{"compound": "Zr6N2O", "space_group": "Pnnm", "method": "LDA", "near-Fermi-level density of states (DOS, window half-width ≈ 0.4 eV) [states/eV per atom]": 0.714}